DFT results

With DFT-LDA, we obtain for KInOSe (Pmm2) a calculated VBM–CBM gap of 0.00 eV.
Calculations on MoTe4Br (P-1, No. 2) with r²SCAN+rVV10 yield a volume per atom of 30.7 Å³/atom.
Calculations on Rb2ClI (R-3m, No. 166) with RPBE yield a volume per atom of 49.1 Å³/atom.
Calculations on AlGaO3 (R3c, No. 161) (-0.5% biaxial strain in the (0001) plane) with r²SCAN yield a directionally averaged hole effective mass (harmonic mean) of 1.460 m_e.